Q: What does DFT-HSE06 give for HfSb2 [P4/nmm] (+6.75% shear strain between [110] and [001])?
A: The electronic density of states near the Fermi level (within about 0.2 eV) is 0.272 states/eV per atom, the E_strain is 7.639 meV atom⁻¹ and the shear stress component is 2.000 GPa.

Task: estimate the r2SCAN+D3(BJ) result for D022 Al3Nb.
Answer: electronic density of states near the Fermi level (within about 0.2 eV) 0.144 states/eV per atom

Task: estimate the DFT-PBEsol result for ZrV2Mg2 [I4/mmm] (remark: not the ground state; doubtful).
Answer: electronic density of states near the Fermi level (within about 0.2 eV) 1.098 states/eV per atom, C11 155.0 GPa, C12 47.20 GPa, C13 47.34 GPa, C33 155.2 GPa and C44 36.10 GPa

Q: What does DFT-r2SCAN give for MoSi2-type AlAu2 [I4/mmm] (+1% biaxial strain in the (001) plane)?
A: The electronic density of states near the Fermi level (within about 0.2 eV) is 0.236 states/eV per atom, the avg. Fermi velocity vF is 12.03 10⁵ m/s, the E_strain is 1.454 meV atom⁻¹ and the mean biaxial stress (tension positive) is 1.372 GPa.

Task: estimate the DFT-PBEsol result for W5Ta [Cmmm] (-3.6% uniaxial strain along [001], other dimensions held).
Answer: electronic density of states near the Fermi level (within about 0.2 eV) 0.368 states/eV per atom, E_strain 34.66 meV atom⁻¹ and uniaxial tensile stress (negative in compression) -20.22 GPa

Q: What does SCAN+rVV10 give for IrTiGe [P63/mmc] (remark: doubtful)?
A: The electronic density of states near the Fermi level (within about 0.2 eV) is 0.547 states/eV per atom.

Task: estimate the DFT-HSE06 result for VHf2CN2 [Imm2] (remark: not the ground state; doubtful).
Answer: electronic density of states near the Fermi level (within about 0.2 eV) 0.364 states/eV per atom

Q: What does DFT-PBEsol give for LaRh2Ge2 [I4/mmm]?
A: The electronic density of states near the Fermi level (within about 0.2 eV) is 0.538 states/eV per atom, the Drude plasma energy ħω_p averaged over directions is 3.984 eV, the in-plane Drude plasma frequency is 3.187 eV, the c-axis Drude plasma frequency is 5.226 eV, the ⟨ρλ⟩ (orientational average) is 15.71 10⁻¹⁶ Ω m² and the basal-plane ρλ is 21.64 10⁻¹⁶ Ω m².

Q: What does DFT-r2SCAN give for GaNi2La [R-3m]?
A: The electronic density of states near the Fermi level (within about 0.2 eV) is 0.709 states/eV per atom and the avg. Fermi velocity vF is 4.065 10⁵ m/s.

Q: What does HISS give for MgGaZn2Li [I-4m2]?
A: The electronic density of states near the Fermi level (within about 0.2 eV) is 0.367 states/eV per atom.

Q: What does DFT-PBEsol give for PdPtLa2P2 [P-6m2] (+1% biaxial strain in the (0001) plane)?
A: The electronic density of states near the Fermi level (within about 0.2 eV) is 0.319 states/eV per atom, the E_strain is 3.180 meV atom⁻¹ and the mean biaxial stress (tension positive) is 2.485 GPa.

Q: What does DFT-r2SCAN give for MgCa4Ba [P4/mmm]?
A: The electronic density of states near the Fermi level (within about 0.2 eV) is 1.202 states/eV per atom, the Drude plasma energy ħω_p averaged over directions is 3.046 eV, the in-plane Drude plasma frequency is 3.230 eV, the c-axis Drude plasma frequency is 2.637 eV, the ⟨ρλ⟩ (orientational average) is 20.94 10⁻¹⁶ Ω m² and the basal-plane ρλ is 19.95 10⁻¹⁶ Ω m².

Q: What does HSEsol+SOC give for CuPd3 [Pmm2]?
A: The electronic density of states near the Fermi level (within about 0.2 eV) is 0.657 states/eV per atom and the avg. Fermi velocity vF is 4.184 10⁵ m/s.

Task: estimate the DFT-r2SCAN result for NiCo3V2 [Cmmm] (at 2.5 GPa).
Answer: electronic density of states near the Fermi level (within about 0.2 eV) 1.115 states/eV per atom

Task: estimate the DFT-PBEsol result for GaHfCo2 [P4/mmm] (-1.5% biaxial strain in the (001) plane).
Answer: electronic density of states near the Fermi level (within about 0.2 eV) 0.589 states/eV per atom, avg. Fermi velocity vF 3.251 10⁵ m/s, E_strain 2.998 meV atom⁻¹ and mean biaxial stress (tension positive) -2.794 GPa

Q: What does optB86b-vdW give for quaternary Heusler GaCoFeCr (remark: doubtful)?
A: The electronic density of states near the Fermi level (within about 0.2 eV) is 0.483 states/eV per atom, the avg. Fermi velocity vF is 1.829 10⁵ m/s, the spin polarization around the Fermi energy is 15.40 % and the largest single-site spin moment (m_max) is 2.462 μ_B.

Task: estimate the PBEsol+SOC result for Ir4TiMg3 [P4/mmm].
Answer: electronic density of states near the Fermi level (within about 0.2 eV) 0.459 states/eV per atom

Q: What does DFT-r2SCAN give for Pd2B [Pnnm] (+2% uniaxial strain along [001])?
A: The electronic density of states near the Fermi level (within about 0.2 eV) is 0.265 states/eV per atom, the E_strain is 2.585 meV atom⁻¹ and the uniaxial tensile stress (negative in compression) is 3.265 GPa.

Q: What does DFT-PBEsol give for ZnAg3 [I4/mmm]?
A: The electronic density of states near the Fermi level (within about 0.2 eV) is 0.272 states/eV per atom, the avg. Fermi velocity vF is 13.26 10⁵ m/s, the Drude plasma energy ħω_p averaged over directions is 9.090 eV, the in-plane Drude plasma frequency is 8.992 eV, the c-axis Drude plasma frequency is 9.283 eV and the ⟨ρλ⟩ (orientational average) is 8.174 10⁻¹⁶ Ω m².

Q: What does DFT-r2SCAN give for Pb3Ge2Si [P3m1] (on the lattice of Sn3Ge2Si)?
A: The electronic density of states near the Fermi level (within about 0.2 eV) is 0.072 states/eV per atom.

Task: estimate the DFT-r2SCAN result for TiSTe [P-6m2].
Answer: electronic density of states near the Fermi level (within about 0.2 eV) 0.627 states/eV per atom, spin polarization around the Fermi energy 29.49 % and largest single-site spin moment (m_max) 0.143 μ_B

Task: estimate the DFT-r2SCAN result for SnTi2 [P63/mmc] (+3% biaxial strain in the (0001) plane).
Answer: electronic density of states near the Fermi level (within about 0.2 eV) 0.546 states/eV per atom, E_strain 29.50 meV atom⁻¹ and mean biaxial stress (tension positive) 8.030 GPa

Q: What does DFT-PBEsol give for HgNaSb [P4/nmm]?
A: The electronic density of states near the Fermi level (within about 0.2 eV) is 0.263 states/eV per atom.

Task: estimate the DFT-r2SCAN result for Al3AgTi [P3m1].
Answer: electronic density of states near the Fermi level (within about 0.2 eV) 0.588 states/eV per atom, Drude plasma energy ħω_p averaged over directions 4.485 eV, in-plane Drude plasma frequency 3.902 eV, c-axis Drude plasma frequency 5.469 eV, ⟨ρλ⟩ (orientational average) 12.26 10⁻¹⁶ Ω m² and basal-plane ρλ 15.74 10⁻¹⁶ Ω m²

Task: estimate the DFT (LDA) result for Al4Pt2Ru [R-3m].
Answer: electronic density of states near the Fermi level (within about 0.2 eV) 0.266 states/eV per atom

Q: What does DFT-PBEsol give for Rh6SnSb [Fm-3m]?
A: The electronic density of states near the Fermi level (within about 0.2 eV) is 0.937 states/eV per atom, the Hill-averaged shear modulus GH is 96.70 GPa, the E_VRH is 254.9 GPa, the C11 is 315.1 GPa, the C12 is 192.9 GPa and the C44 is 131.5 GPa.

Q: What does DFT-HSE06 give for Ti4W [C2/m]?
A: The electronic density of states near the Fermi level (within about 0.2 eV) is 0.903 states/eV per atom, the Hill-averaged shear modulus GH is 60.08 GPa, the E_VRH is 158.2 GPa, the VRH Poisson's ratio is 0.317, the longitudinal acoustic velocity (polycrystalline average) is 5.487 km/s and the speed of sound (shear waves, polycrystal) is 2.843 km/s.

Task: estimate the DFT-HSE06 result for SnNiSb [Pmn21].
Answer: electronic density of states near the Fermi level (within about 0.2 eV) 0.253 states/eV per atom

Task: estimate the rMS-RPBEl result for MoNbTa2P4 [Pmm2].
Answer: electronic density of states near the Fermi level (within about 0.2 eV) 0.345 states/eV per atom

Q: What does DFT-PBEsol give for AuCu3Zn4 [P4/mmm] (+1.5% shear strain between [100] and [001])?
A: The electronic density of states near the Fermi level (within about 0.2 eV) is 0.251 states/eV per atom, the E_strain is 0.850 meV atom⁻¹ and the shear stress component is 1.356 GPa.

Q: What does DFT (LDA) give for Ti5W [R32] (on the lattice of WAl5)?
A: The electronic density of states near the Fermi level (within about 0.2 eV) is 1.239 states/eV per atom.

Task: estimate the DFT-PBEsol result for Heusler GaRu2V.
Answer: electronic density of states near the Fermi level (within about 0.2 eV) 0.211 states/eV per atom and avg. Fermi velocity vF 4.066 10⁵ m/s